Simulation summary

r2SCAN+rVV10 predicts that initially clean bixbyite In2O3(111) with 0.6 O atoms per nm² each replaced by 2 Cl (1.78 nm² cell) (remark: from a provisional projection) has an ICOHP(Cl-In), mean for added Cl bonded to 2 In of -2.87 eV and an average covalent bond order ICOBI between Cl and In for newly added Cl bonded to 2 In of 0.40.